Formula	Space group	System	Functional	Remark	Substitution energy [eV]
SnSi₃CGe₃	Amm2, #38	Bi substituting for Si (4-fold site), on 1 of 12 sublattice sites	AM05	doubtful: it includes the strain energy of another functional's geometry	-0.2
TiS	P-6m2	Mn substituting for Ti, 1 in 18	HSE06 hybrid DFT	doubtful: it includes the strain energy of another functional's geometry	2.2
Ti₂CaO₄	Cmcm, #63	Mn substituting for Ti, on 1 of 12 sublattice sites	DFT (PBEsol)	-	3.1
Zr₂NaAsTe₂	R-3m, #166	Ta substituting for Zr, on 1 of 8 sublattice sites	HSE06 hybrid DFT	-	2.1
Cu₂Ba₂SSe₂	C2/m, #12	Ni substituting for Cu, on 1 of 8 sublattice sites	r2SCAN meta-GGA	-	0.6
TiHfSi₂O₈	Pm, #6	S substituting for O (site 8 of 8), on 1 of 32 sublattice sites	DFT (PBEsol)	-	4.6
GeS2	I-42d	Ir substituting for Ge, 1 in 10	SevenNet-l3i5 (machine-learned potential)	-	1.5
Al₃Ga₅P₆As₂	Cm, #8	Zn substituting for Al (next to 3 As and 1 P), on 1 of 6 sublattice sites	optB88-vdW	doubtful: it includes the strain energy of another functional's geometry	1.3